First-principles data

compound	system	functional	remark	reaction energy [eV]
near-interface Si-O bond in nitrided SiO2 on Si(001)	0.9 Å into the amorphous SiO2 from interface 1, total charge 0, reaction: among the atoms of Si-O + HF, a step that breaks F-H and forms Si-F and O-H	hybrid DFT (HSE06)	one path at one site in one model; not checked against measurements	1.09